First-principles data

Crystal, Space group, System, Functional, Remark, Result
the aqueous cleavage of the Si-O bond of Si(OH)2F-OH by HF, -, "3 further explicit waters, etchant at 1 mol/L, associative path", ωB97M-V/SMD//B3LYP-D4, this method missed its lab check, "Gibbs energy of the reactant complex relative to the separated reactants (25 °C) 16.4 kJ/mol; Gibbs energy of the first transition state relative to the separated reactants (Si-F forms and 2 H transfers, 25 °C) 39.7 kJ/mol; Gibbs energy of the first intermediate relative to the separated reactants (adduct, 25 °C) 23.2 kJ/mol; Gibbs energy of the second intermediate relative to the separated reactants (adduct, 25 °C) 12.4 kJ/mol; Gibbs energy of the third transition state relative to the separated reactants (Si-O breaks, 25 °C) 17.4 kJ/mol; Gibbs energy of the product complex relative to the separated reactants (25 °C) 0.2 kJ/mol"
amorphous Ga-Zn mixed oxide with a molar Ga-to-Zn ratio of 1:1, -, "O atom (neighbours Ga at 1.83 Å (which has 3 O), Zn at 1.94 Å (4 O), Ga at 1.99 Å (5 O); 5.79 Å from the defect) at an O vacancy holding one H (charge 0; as H on metal; the missing O was bonded to 2 Ga and 1 Zn; nearest metals Zn at 1.9 Å, Ga at 1.9 Å, Ga at 2.3 Å, Zn at 3.3 Å and Ga at 3.3 Å)", r2SCAN, a learned potential made the glass; this form is never the stable one in HSE06, net s spin on the atom (in its PAW sphere) 0.004 electrons; net p spin on the atom (in its PAW sphere) 0.088 electrons
solution-phase equilibrium [Zn(NH₃)(H₂O)₅]²⁺ ⇌ [Zn(NH₃)(OH)(H₂O)₃]⁺ + H⁺ + H₂O (solvent: water), -, -, ωB97M-V/C-PCM//B3LYP-D4 with no outer waters and a literature proton hydration energy, the same calculation in ωB97M-V/SMD missed its lab check, pKa at 25 °C 6.5
intermediate in the gas-phase formation of WHF₅ and AlH₂F from WF₆ and AlH₃ via ligand exchange, -, "singlet, with both the old and the new bonds", ωB97X-D3(BJ), -, Al-F distance (bond that the reaction forms) 1.77 Å; Al-F Mayer bond order (bond that the reaction forms) 0.66
carbon-bridged OSG (SiCOH) with bridging CH₂:O = 1:3 (model Si₃₂C₁₆O₄₈H₃₂), -, "one triplet O2 molecule, at one cell's bottleneck, in a ring of 8 Si, 2 C and 6 O atoms, centred 2.11 Å from the nearest atom of the undisturbed glass, closest contact O to H 2.23 Å", r²SCAN+rVV10, the glass is a bond-switching model; the search can miss sites where the gas takes an electron or reacts, length of the hop over the barrier 6.3 Å; largest net move of an atom of the glass in the hop over the barrier 0.1 Å; barrier of that single hop from its shallower side (at coarser settings) 0.79 eV; barrier of that single hop from its deeper side (at coarser settings) 0.85 eV
4H-SiC, P63mc, "vacancy of C next to a vacancy of Si, 4H polytype, charge 0, spin 1, on the hexagonal site of Si and the quasi-cubic site of C, about Cs symmetry", DD-PBE0 on HSE06 geometries, the ground state is unsure, net spin on all the C atoms 1.86 electrons; net spin on all the Si atoms 0.14 electrons
substitutional Al at the Ir site of the Σ5 (310)[001] symmetric tilt grain boundary in CsCl-type IrAl, -, one antisite atom per 0.85 nm², r2SCAN, not checked against measurements, segregation energy from a substitutional site in bulk IrAl (negative if bound) (most stable site) -1.67 eV
"cleavage of the Si–C bond in Si(OSiH₃)₂(OH)-CH₃, a molecular model of low-k organosilicate glass, by the F⁻ ion in water", -, "3 further explicit waters, etchant at 1 mol/L, associative path", r²SCAN-D4/SMD//B3LYP-D4, this method missed its lab check, "Gibbs energy of the reactant complex relative to the separated reactants (25 °C) 20.0 kJ/mol; Gibbs energy of the first transition state relative to the separated reactants (Si-F forms, 25 °C) 55.2 kJ/mol; Gibbs energy of the intermediate relative to the separated reactants (adduct, 25 °C) 43.9 kJ/mol; Gibbs energy of the second transition state relative to the separated reactants (Si-C breaks and H transfer, 25 °C) 158.7 kJ/mol; Gibbs energy of the product complex relative to the separated reactants (25 °C) -64.9 kJ/mol"
amorphous In₂O₃, -, "O atom (bonded to 4 In; 3.05 Å from the defect) at interstitial H (charge -1; as H on metal; nearest metals In at 1.9 Å, In at 2.0 Å, In at 2.9 Å, In at 3.1 Å and In at 3.1 Å)", r2SCAN, "not checked against measurements; a learned potential made the glass; usually not the lowest form at this charge; without the cell's charged background, about 0.2 eV higher per unit of positive charge; with the core hole its sign may differ", initial-state O 1s binding-energy shift (relative to its element's mean in the defect-free film) 0.05 eV; initial-state O 1s binding-energy shift (relative to the same atom without the defect) -0.09 eV
gas-phase reaction CuF → Cu + F, -, -, optB88-vdW//PBE0-D3(BJ), -, reaction enthalpy at 298 K 425.0 kJ/mol
amorphous In-Zn oxide (In:Zn = 1:2), -, "Zn atom (bonded to 5 O; 3.62 Å from the defect) at an O vacancy holding two H (charge 0; as two H on metals; the missing O was bonded to 2 In and 2 Zn; nearest metals Zn at 1.9 Å, In at 2.1 Å, In at 2.2 Å, Zn at 3.0 Å and Zn at 3.3 Å)", r2SCAN, not checked against measurements; a learned potential made the glass; with the core hole its sign may differ, initial-state Zn 1s binding-energy shift (relative to its element's mean in the defect-free film) 0.01 eV; initial-state Zn 1s binding-energy shift (relative to the same atom without the defect) 0.12 eV
amorphous Al2O3 with 7.2 OH per nm², -, "reaction O-H* + SiMe2(nOct)(NMe2) → O-SiMe2(nOct)* + HNMe2 (SiMe2(nOct)(NMe2) = (dimethylamino)dimethyl(octyl)silane), 2.22 nm² cell", optB88-vdW//r²SCAN+rVV10, r2SCAN+rVV10 missed its lab check on barriers; a lower path may exist; crowded by its periodic images; one patch of a glass that a learned potential made; the slab has a lower form, activation barrier (from the adsorbed state) 1.22 eV